Calculated properties

Ge₂O₆TiZr [#123] was studied in DFT (LDA), where its heat of formation equals -2.27 eV per atom.
CuAu-ordered InGaSb2 [P-4m2] (+2% biaxial strain in the (001) plane, other dimensions held) was studied in PET-OMAD-S+D3(BJ) (machine-learned potential), where its lowest zone-centre optic mode frequency (negative when imaginary) equals 44.18 cm-1.